Computed values

| compound | symmetry | method | remark | result |
|---|---|---|---|---|
| Ba2InSn2 | C2/m | HSE06 | - | calculated bandgap energy 0.00 eV |
| NaMnZr2F11 | C2/m, monoclinic | r²SCAN+U | - | elastic tensor component C11 107 GPa; elastic tensor component C12 16.7 GPa; elastic tensor component C13 54.3 GPa; elastic tensor component C22 129 GPa; elastic tensor component C23 47.1 GPa; elastic tensor component C33 145 GPa |
| BaCa3Rh | P63/mmc | r2SCAN | - | Ca–Rh nearest-neighbor distance 2.78 Å; Ba–Ca nearest-neighbor distance 4.09 Å |
| Cu3Ni(OH)6Br2 | R-3m, rhombohedral | r²SCAN+U | - | ΔEf -0.96 eV atom⁻¹ |
| SrMgZn2O4 | I-42m, tetragonal | r2SCAN | - | bulk modulus B0 103 GPa |
| C13H10N4S | C2/c | r²SCAN+rVV10 | - | G 5.9 GPa; modulus of elasticity 15.3 GPa; Poisson's ratio σ 0.29; ρ_calc 1.45 g/cm³; bulk modulus B 10.9 GPa; universal anisotropy index A^U 1.7 |
| Mn6Co5Ga | Cmmm, orthorhombic | r2SCAN | - | site-projected magnetic moment of Ga -0.16 μ_B |
| ZrCoRhGa | F-43m, cubic | r2SCAN | - | maximum spin moment within an atomic sphere 1.46 μ_B |
| TiNbVZn | P4mm | r2SCAN | - | Re(ε) at 633 nm 0.91; ε2 at 633 nm 23 |
| MgMoNi14 | P4/mmm, tetragonal | r2SCAN | - | ΔEf -0.01 eV atom⁻¹ |
| RhPtSb4 | P21/c | r2SCAN | - | abs. cross section per particle volume (small sphere in water, 400–700 nm) 9.1 μm²/μm³; abs. cross section per particle volume (small sphere in water, 700–1350 nm) 3.9 μm²/μm³ |
| Ti2CTe2 | P-3m1 | r²SCAN+rVV10 | - | Vzz(Ti) -0.32 ×10²¹ V/m²; ηQ(Ti) 0.00; unsigned quadrupole coupling constant (QCC) of Ti 1.92 MHz; highest pure quadrupole resonance frequency of titanium 0.411 MHz; Vzz(C) 0.00 ×10²¹ V/m²; Vzz(Te) -28.9 ×10²¹ V/m² |
| SrAu2Zn3 | P6/mmm, hexagonal | r2SCAN | - | abs. cross section per particle volume (small sphere in water, 400–700 nm) 26 μm²/μm³; abs. cross section per particle volume (small sphere in water, 700–1350 nm) 3.2 μm²/μm³ |
| LaIrPtP2 | P4/nmm, tetragonal | r2SCAN | - | bulk modulus B0 168 GPa |
| HfNiPdGa | F-43m | r2SCAN | - | bulk modulus B0 170 GPa |
| Pt9CuAl2 | P4/mmm, tetragonal | r2SCAN | - | unscreened Drude plasma energy 5.17 eV; minimum principal-axis bare plasma energy ħω_p,min 4.57 eV; ħω of the lowest plasmon 20.76 eV; αs (opaque sample) 34 %; luminous transmittance of a 10 nm thick film 14 %; width of the photon-energy range with hyperbolic dispersion 0.00 eV |
| CeInSe2 | R-3m, rhombohedral | r²SCAN+rVV10 | - | ΔEf -1.47 eV atom⁻¹ |
| LaNi2Sb2 | C2/m | r2SCAN | - | La-5d N(EF) per eV per La atom 0.46; La-4f N(EF) per eV per La atom 0.11; Ni-3d N(EF) per eV per Ni atom 0.49; Sb-5s N(EF) per eV per Sb atom 0.025; Sb-5p N(EF) per eV per Sb atom 0.25 |
| Y4Se7 | P-42m | r2SCAN | - | G 40.8 GPa; modulus of elasticity 104 GPa; Poisson's ratio σ 0.27; ρ_calc 5.68 g/cm³; bulk modulus B 75.8 GPa; universal anisotropy index A^U 0.04 |
| Fr2NaSbCl6 | Fm-3m, cubic | r²SCAN+rVV10 shifted to the HSE06 gap | - | threshold energy for direct absorption of 10 per micrometer 4.16 eV; direct optical absorption coefficient α at λ = 589 nm 0.00 per μm; limiting efficiency of a 0.5-micrometre-thick solar cell based on the direct absorption spectrum 0.0 % |
| C4H8Cl2NpO3 | C2/c | r²SCAN+rVV10 | - | total magnetic moment per atom 0.00 μ_B/atom |
| KMn3AlO8 | Cm, monoclinic | HSE06 | - | calculated direct band gap 3.30 eV |
| ZrSnO4 | Cmmm, orthorhombic | r2SCAN | - | m*h,b 1.7 mₑ; mh* along a 1.7 mₑ; hole effective mass along [001] 2.0 mₑ |
| SrMnF6 | P-31c | r²SCAN+U | - | elastic tensor component C11 29.2 GPa; elastic tensor component C12 8.6 GPa; elastic tensor component C13 11.3 GPa; elastic tensor component C33 44.3 GPa; elastic tensor component C44 13.3 GPa; elastic tensor component C15 -11.7 GPa |
| La2Rh3AgSb4 | P-4m2, tetragonal | r2SCAN | - | optical reflectivity R at 450 nm 41 %; optical reflectivity R at 550 nm 44 %; optical reflectivity R at 633 nm 41 %; optical reflectivity R at 650 nm 41 % |
| Na3Al(SO4)3 | R-3, rhombohedral | r²SCAN shifted to the HSE06 gap | - | long-wavelength index of refraction 1.55; high-frequency dielectric constant 2.41; optical constant n at 589 nm 1.56; long-wavelength Δn 0.010; optical anisotropy Δn (589 nm) 0.011; V-number 88 |
| BaAg10Zn2 | Fmmm, orthorhombic | r2SCAN | - | Ba 5p electron count per atom (filled states) 6.0; barium 5p band centre (filled states only, Fermi level at zero) -13.80 eV; Ag 4d electron count per atom (filled states) 9.9; silver 4d band centre (filled states only, Fermi level at zero) -4.89 eV; Zn 3d electron count per atom (filled states) 10; zinc 3d band centre (filled states only, Fermi level at zero) -7.63 eV |
| C15H11IO2S | P-1, triclinic | HSE06 | - | calculated bandgap energy 3.45 eV |
| Pm2GeI2 | P-3m1, trigonal | HSE06 | 4f levels left out | calculated direct band gap 0.72 eV |
| ZnAlAsSe | R3m, rhombohedral | r2SCAN | - | Pugh ratio (K/G) 1.86; P-wave velocity VP 5.17 km/s; transverse wave speed cT 2.89 km/s; Debye sound velocity vD 3.22 km/s; Debye temperature 338 K; κ_min 0.76 W/(m K) |
| MgHfZr6 | P4/mmm | r2SCAN | - | cell volume per atom 22.9 A^3/atom |
| Fe14O15 | P-1, triclinic | r²SCAN+U | - | band-gap shift per unit pressure -6.0 meV/GPa; calculated hydrostatic deformation potential of the gap (dE_g/dlnV) 1.02 eV; d(log moment)/d(log volume) 0.11; bulk modulus B 170 GPa |